{"compound": "ZrGe₅N₈", "space_group": "R-3m", "system": "neutral zirconium on the germanium site (Zr_Ge) (4-fold site), 28-atom cell", "method": "HSE06@PBE", "calculated widest gap in the density of states around EF [eV]": 2.764, "calculated occupied-unoccupied gap [eV]": 2.764}
{"compound": "CV₂", "system": "slab model of the (10-10) surface, about 10 Å thick", "method": "optB86b-vdW", "work function φ [eV]": 3.54}
{"compound": "Zr₃Ga₂", "space_group": "P4/mbm", "system": "(100) slab, 7.3 Å film", "method": "PBE", "remark": "doubtful: it includes the strain energy of another functional's geometry", "surface energy per unit area [J/m2]": 2.06}
{"compound": "LaAgCu", "space_group": "P-6m2", "system": "(11-20) slab, 6.9 Å film", "method": "PBE", "mean nearest-neighbor separation [Å]": 2.786, "film thickness (nucleus to nucleus) [Å]": 4.766, "smallest interatomic separation [Å]": 2.579}
{"compound": "ScTaO₄", "space_group": "I-4m2", "method": "r2SCAN", "remark": "doubtful", "electron band mass [m_e]": 0.51}
{"compound": "InGaAsSb", "space_group": "R3m", "method": "PBEsol", "a-axis lattice constant [Å]": 4.316, "unit-cell edge length c [Å]": 21.16, "crystallographic density Dx [g/cc]": 5.564, "mean nearest-neighbor separation [Å]": 2.549, "average distance from Sb to its 4 nearest neighbors [Å]": 2.691}
{"compound": "La₂GeBr₂", "space_group": "R-3m", "system": "two-dimensional (2D) nanosheet, 2 layers", "method": "r²SCAN+D3(BJ)", "E_vac − E_VBM [eV]": 4.88}
{"compound": "FeNbS₄", "space_group": "P-6m2", "system": "neutral hydrogen in an interstitial position (Hᵢ), 24-atom cell", "method": "r²SCAN+rVV10", "mean density of states in a window of roughly ±0.4 eV centred on EF [states/eV per atom]": 0.442, "degree of spin polarisation around EF [%]": -15.23, "total spin moment per cell [Bohr magnetons]": 11.29, "maximum site-projected spin moment [Bohr magnetons]": 2.973}
{"compound": "HfZrS₄", "system": "two-dimensional (2D) nanosheet", "method": "PBEsol", "E_vac − E_VBM [eV]": 6.45}
{"compound": "ZrGeSi", "space_group": "Fdd2", "system": "(010) slab, 9.1 Å film", "method": "PBEsol", "work function φ [eV]": 3.56}
{"compound": "LiZnP", "system": "slab model of the (110) surface, about 8 Å thick, with Ag for the outermost Li", "method": "r2SCAN", "calculated energy gap [eV]": 0.77}
{"compound": "HfTiSi₄", "space_group": "P2/c", "system": "(001) slab, 4.2 Å film", "method": "PBEsol", "remark": "doubtful", "mean density of states in a window of roughly ±0.2 eV centred on EF [states/eV per atom]": 0.425}